Simulation summary

Si(100)-p(2×2) (clean, buckled dimers), O atom (in CHO2; bonded to C) of reacted HCOOH (split into CHO2 (on Si) and H (on Si)), adsorbed at a surface density of 0.85 × 10¹⁴ per cm² | HSE06 ΔSCF on r²SCAN+rVV10 geometries (remark: other products may be lower; less sure, as electrons probably drifted into a level that the hole pulls down) | binding energy E_b of the oxygen 1s level with respect to the vacuum level of the surface without adsorbates (calibrated to one measured line): 536.86 eV
gas-phase ligand exchange Rh(CH2CHCHCH2)Cp + AlH3 → RhH(CH2CHCHCH2) + AlH2Cp | PW6B95-D3(BJ)//ωB97X-D3(BJ) (remark: not checked against measurements) | ΔH_rxn at 298 K: 147.4 kJ mol⁻¹
hydrogen interstitial close to the amorphous HfO2/amorphous InGaZn4O7 interface, amorphous InGaZn4O7 layer, 6.4 Å away from interface 2, bonded to 1 oxygen when the charge is +1 and to 1 gallium when it is -1 | hybrid DFT (HSE06) (remark: one site in one model; this method missed its lab check) | U_eff (q = 0): -3.89 eV
non-crystalline InGaZnO4, O atom (neighbours Ga at 1.83 Å (which has 4 O), Zn at 2.04 Å (4 O), Zn at 2.11 Å (4 O), In at 2.33 Å (6 O); 2.58 Å from the defect) at interstitial H (charge 0; as H on metal; nearest metals Zn at 1.7 Å, Zn at 2.7 Å, Zn at 2.8 Å, Ga at 2.9 Å and Zn at 3.0 Å) | LAK on r²SCAN geometries (remark: a learned potential made the glass; this form is never the stable one in HSE06) | integrated s spin density within the atom's PAW sphere: 0.003 electrons | p contribution to the atom's net spin in its projector augmented-wave (PAW) sphere: 0.058 electrons
IrSi (space group Pnma), (010) slab, axes: 5.6 × 3.3 × 6.3 Å | rev-vdW-DF2 (remark: not checked against measurements) | E_surf: 2.1 J m-2
clean W(110), reaction Hf(NMe2)4 → Hf(NMe2)3* + NMe2* (Hf(NMe2)4 = tetrakis(dimethylamido)hafnium) at a full inhibitor layer of iodoethane (bound by EtI → C2H4* + I* + ½ H2; 2.7 per nm²), 1.48 nm² surface unit cell, gas-phase pressure of 10 Pa | transition-state theory on r²SCAN+rVV10 (remark: not checked against measurements; from a constrained structure, not a true saddle; the inhibitors move aside, over an unknown barrier; the top may be a constrained point on the way into the layer; with estimated vibrations) | log10 of the forward prefactor in s⁻¹ at 250 °C, with the adsorbed state as the initial state: 8.2 | decadic logarithm of the rate coefficient in s⁻¹ for reaction out of the adsorbed state at 250 °C: 1.0
Ru (space group P63/mmc), Co on Ru's site at the prismatic ⟨a⟩ edge dislocation, Burgers vector 1/3⟨11-20⟩, line along [0001], glide plane (1-100), one defect per 8.5 Å of line | DFT (PBEsol) | nearest-neighbor distance of Co in the bulk: 2.61 Å | Löwdin atomic charge on Co (bulk): 0.36 e
amorphous SiO2 with 4.1 Si-CH3 per nm², O atom (in OH; bonded to H, and to C of the surface; donating an H bond to O) of reacted O3 (split into CH3O (with CH3 from the slab, with no bond to the surface) and O2 (on C and Si)), coverage 0.69 per nm² | PBEsol ΔSCF on r²SCAN+rVV10 geometries (remark: its lab check passed, but had no case like this; one small patch, and a learned potential made the glass; other products may be lower) | binding energy E_b of the oxygen 1s level with respect to the vacuum level of the surface without adsorbates (calibrated to one measured line): 538.23 eV | O 1s core-level shift with respect to the substrate line: 0.93 eV